{"formula": "wurtzite GaN", "case": "cadmium-for-gallium substitution (Cd_Ga), charge 0, spin 1/2, about Cs symmetry, nucleus: Cd with 4 N at 2.14 to 2.26 Å, part of the defect, 2.26 Å from the atom with the most spin", "xc": "PBEsol on HSE06 geometries", "Voronoi spin population of the atom [electrons]": 0.033}
{"formula": "gas-phase reaction Rh(iPr-amd)(CO)2 + NH3 → Rh(NH2)(CO)2 + HiPr-amd", "case": "iPr-amd: N,N'-diisopropylacetamidinato", "xc": "transition-state theory on ωB97M-V//PBE0-D3(BJ)", "remark": "not checked against measurements; the saddle lies below the separated products; the barrier from the reactants' complex may be much higher", "log10 of the pseudo-first-order rate coefficient (s⁻¹) at 400 °C under 100 Pa of the co-reactant": -1.3}
{"formula": "solid Ca(C13H25N2)2 (C13H25N2 has SMILES CC(=CC(C)=NC(C)(C)C)[N-]C(C)(C)C)", "case": "molecular crystal, space group P21/c, 4 formula units per primitive cell, hypothetical packing copied from the Sr analogue", "xc": "r2SCAN+rVV10//rev-vdW-DF2", "remark": "the same calculation in rev-vdW-DF2 missed its lab check on differences between like compounds", "static sublimation energy without vibrational contributions [kJ mol⁻¹]": 151.5, "enthalpy of sublimation at 298 K, estimated as the static sublimation energy minus 2RT [kJ mol⁻¹]": 146.6}
{"formula": "amorphous indium gallium oxide (1:2 In:Ga) with one O replaced by N", "case": "at an O site originally bonded to Ga at 1.94 Å, Ga at 1.97 Å, In at 2.19 Å", "xc": "HISS", "remark": "a learned potential made the glass; not checked against measurements, and a related check on crystals missed; one site in one model", "reaction energy ΔE for V_O (charge +2) + ½N₂ → filled site (charge -1) with EF at the conduction band minimum (negative if favourable) [eV]": 0.35}
{"formula": "AlN(0001), with three F for every four top Al atoms", "case": "surface Al atom (bonded to F and 3 N; 1.7 Å below the adsorbate-free surface's top heavy atom; one of 3 alike) beside intact adsorbed SiMe3Cl, coverage 1.00 per nm²", "xc": "r2SCAN ΔSCF on r2SCAN+rVV10 geometries", "remark": "its lab check passed, but had no case like this; the slab has an unscreened polarization field; the slab's own field lowers the top's lines by roughly 0.55 eV against the substrate's; its calibration, in a metal, may not carry over; at best metastable, as a reacted form is lower; a bond of the surface opens", "BE(Al 2p3/2) relative to E_vac of the surface prior to adsorption (single-line experimental calibration) [eV]": 79.73}
{"formula": "hydroxylated MgO(111), with 13.1 bridging OH per nm²", "case": "reaction O-H* + O-Mg(OH)* → (O)2Mg* + H2O (condensation; following O-H* + MgCp2 → O-Mg(C5H5)* + CpH and then O-Mg(C5H5)* + H2O → O-Mg(OH)* + CpH; the grafted Mg is bonded to one O and two OH of the surface), 0.91 nm² cell", "xc": "RPBE//r2SCAN+rVV10", "remark": "not checked against measurements; other bonds change too", "E(separated products) − E(initial state) [eV]": 1.96}
{"formula": "an O vacancy near the interface of monoclinic ZrO2(001) on amorphous SiO2", "case": "0.6 Å into the amorphous SiO2 from interface 2, at a site bonded to 1 Si + 1 Zr", "xc": "TASK", "remark": "one site in one model; not converged with the cell's size; the same calculation in HSE06 missed its lab check", "ε(+2/0) − E_VBM (monoclinic ZrO₂) [eV]": 3.42}
{"formula": "Al(CH₃CH(CH₂)CH₃)2 + RuCl₄ → Al(CH₃CH(CH₂)CH₃)2Cl + RuCl₃ (all species adsorbed, RuAl(110), Al/Ru termination)", "xc": "rev-vdW-DF2", "remark": "this method missed its lab check", "energy barrier measured from the isolated adsorbed reactants [eV]": 0.80}
{"formula": "amorphous 5:1:3 indium-gallium-zinc oxide", "case": "O atom (bonded to 2 In and 2 Zn; 2.97 Å from the defect) at interstitial H (charge +1; as a hydroxyl; nearest metals In at 2.5 Å, In at 2.6 Å, Zn at 2.6 Å, In at 2.7 Å and Zn at 2.7 Å)", "xc": "HSE06 on r2SCAN geometries", "remark": "such values missed their lab check; a learned potential made the glass", "C_Q(¹⁷O) [MHz]": 2.91}
{"formula": "amorphous In-Ga oxide (In:Ga = 1:1)", "case": "O atom (bonded to 1 In and 2 Ga at 1.83 to 2.17 Å), defect-free, quenched sample 6", "xc": "HSE06 on r2SCAN geometries", "remark": "such values missed their lab check; a learned potential made the glass", "C_Q(¹⁷O) [MHz]": 3.92}
{"formula": "amorphous InGaZnO₄ with a low mass density of 4.75 g cm⁻³", "case": "Ga atom (neighbours O at 1.84, 1.87 and 1.88 Å; H at 1.61 Å; nearest metal Zn at 3.18 Å; 1.61 Å from the defect) at an O vacancy holding two H (charge 0; as two H on metals; the missing O was bonded to 2 In, 1 Ga and 1 Zn; nearest metals In at 2.0 Å, Ga at 2.3 Å, Zn at 2.6 Å, In at 2.6 Å and Zn at 3.5 Å)", "xc": "r2SCAN ΔSCF", "remark": "not checked against measurements; a learned potential made the glass; includes a lasting rearrangement of the glass", "Ga 2p core-level binding energy shift relative to the Ga average in the defect-free film [eV]": 0.18}
{"formula": "transition state for B diffusion into Al/Co-terminated CoAl(110)", "case": "1.5 B atoms/nm², between its most stable site on the surface and that up to 2.15 Å deep", "xc": "rev-vdW-DF2", "largest host-lattice atomic displacement u_max [Å]": 0.78, "host-lattice strain energy [eV]": 1.70}